compound & space group & method & remark & mean electron effective mass [m_e] \\
\hline
rhombohedral MgCd$_{4}$Se$_{3}$Te$_{2}$ & R3m, #160 & WC & - & 0.07 \\
orthorhombic In$_{3}$PAs$_{2}$ & Imm2, #44 & SCAN & doubtful: the gap is so narrow that the bands may be inverted & 0.02 \\
trigonal MgSn$_{2}$Br$_{6}$ & P$\bar{3}$1m, #162 & LDA & - & 0.32 \\
monoclinic Ga$_{4}$AlAs$_{5}$ & Cm, #8 & LDA & - & 0.04 \\